DFT results

LAK on r2SCAN geometries run on amorphous InGaZnO4, O atom (bonded to 1 In, 1 Ga and 1 Zn; 3.39 Å from the defect) at interstitial H (charge -1; as H on metal; nearest metals Ga at 1.6 Å, Zn at 1.8 Å, Zn at 2.9 Å, Ga at 3.1 Å and Zn at 3.5 Å) (remark: such values missed their lab check; a learned potential made the glass; usually not the lowest form at this charge; includes a lasting rearrangement of the glass) finished: ¹⁷O QCC (C_Q) = 5.47 MHz